DFT results

IGZO (R3m, #160), magnesium interstitial, ordered host, 1×10²⁰ defects per cm³ in charge state +2, excluding free-carrier scattering
functional: PBEsol (partly with r2SCAN force constants) + T-matrix and Boltzmann transport
remark: the same calculation in r2SCAN missed its lab check on dopants that give free carriers; the defect's scattering is probably a little low; the real, disordered material conducts heat much less well
lattice thermal conductivity along the c axis at 300 K: 14.2 W m-1 K-1